DFT results

According to r2SCAN meta-GGA, substitutional Al on the Ru sublattice at the Σ7 (321)/[-111] STGB in CsCl-type RuAl (antisite on the Ru sublattice, 2.9 Å from the boundary plane, areal density 1/1.00 nm⁻²) (remark: not checked against measurements) has an energy change on moving the solute from a substitutional site in bulk RuAl to the segregation site of 0.04 eV.
At the r2SCAN meta-GGA level, Ni replacing Ru at the metastable variant of the coincidence interface between RuAl(110) and α-quartz SiO<sub>2</sub>(0001) with O termination (substituting for Ru 0.6 Å from the interface plane, one solute atom per 1.26 nm², matched at 10:6 surface cells, rotated by 0°, SiO<sub>2</sub> strained by 1.1% and -1%) (remark: not checked against measurements; an idealized interface, with no sites tried inside the SiO2; the partner has distorted; the clean interface may be only metastable; the host has moments that may be an artifact; the interface was relaxed in a higher electronic state) shows an energy change on moving the solute from a substitutional site in bulk RuAl to the segregation site of -0.43 eV.